Computed values

antipolar orthorhombic Pbca Hf₀.₅Zr₀.₅O₂ with a beryllium cation fraction of 3.12% and a compensating oxygen-vacancy concentration of 1.56% of O sites (polar-phase (001) in-plane lattice, ε_∥ = -2%, this phase in its lowest-energy epitaxial orientation, single quasirandom Zr₁₆Hf₁₅BeO₆₃ supercell) was studied in HSE06 on r2SCAN+rVV10 geometries (remark: not checked against measurements), where its highest occupied level relative to that of the polar Pca2_1 film, aligned at the anions equals -0.10 eV and its conduction band minimum relative to that of the polar Pca21 film (aligned at the anions) equals -0.06 eV.
one Ar atom on free-standing graphene with a 16-atom hole (four rings, fused as in pyrene) whose 10 rim atoms are replaced by O was studied in rev-vdW-DF2 on r2SCAN+rVV10 geometries (remark: r2SCAN+rVV10 missed its lab check on the few such cases measured), where its physical adsorption energy (negative = energetically favorable) equals -0.074 eV.